Calculated properties

| crystal | case | theory | remark | result |
|---|---|---|---|---|
| gas-phase reaction Sc(OiPr)3 + H2O → Sc(OH)(OiPr)2 + iPrOH | - | PBE0-D3(BJ) | not checked against measurements | reaction enthalpy at 298 K 10.3 kJ/mol; reaction entropy at 298 K and 1 bar 30 J/(mol K) |
| amorphous In-Ga-Zn-O (In:Ga:Zn = 3:2:1) | O atom (of those within 4 Å) whose 1s level changes most at an O vacancy (charge +2) | LAK on r2SCAN geometries | such values missed their lab check; a learned potential made the glass; some sites include a lasting rearrangement of the glass | size of the quadrupole coupling C_Q of ¹⁷O (mean over 8 sites) 3.69 MHz; size of the quadrupole coupling C_Q of ¹⁷O (lowest of 8 sites) 1.91 MHz; size of the quadrupole coupling C_Q of ¹⁷O (highest of 8 sites) 5.08 MHz; scatter (1σ) of the size of the quadrupole coupling C_Q of ¹⁷O (over 8 sites) 1.17 MHz |